InGa6P5As2 (R3m), neutral P vacancy (site 5 of 5), 42-atom cell, from the pure elements by MACE-MPA-0+D3(BJ) (machine-learned potential) -> energy of formation 2.9 eV
ZnMg3Ba4 (P4/mmm), neutral zinc-on-magnesium antisite defect (next to 8 Ba and 6 Mg), 32-atom cell, from the pure elements by HSE06 (remark: doubtful: it includes the strain energy of another functional's geometry) -> energy of formation -0.1 eV